Computed values

r2SCAN ΔSCF on r2SCAN+rVV10 geometries gives a surface Ti atom (bonded to 5 O, and to O of the adsorbate; 1.5 Å below the adsorbate-free surface's top heavy atom) beside the adsorbed product of the step O-TiBr3* + H2O → O-TiBr2(OH)* + HBr (earlier: TiBr4 binds at O-H and loses Br as HBr) on hydroxylated anatase TiO2(001), with 4.7 terminal OH per nm² (coverage 0.78 per nm²) (remark: its lab check passed, but had no case like this; the real surface's full reconstruction is left out; the product may have lower forms; less sure for a transition metal in a compound) a Ti 2p3/2 initial-state shift vs. the substrate line of -0.02 eV.